Computed values

A rhodium substitutional on zinc (Rh(Zn)) in zincite (ZnO) (charge +2, spin 1/2, about Cs symmetry, nucleus: Zn with 4 O at 1.92 to 2.09 Å, 3.0 Å from the atom with the most spin, mean of 2 alike) was studied in DD-PBE0 on HSE06 geometries, where its ⁶⁷Zn quadrupolar coupling constant CQ equals 31.5 MHz and its spin density integrated over the atom's Voronoi cell equals -0.001 electrons.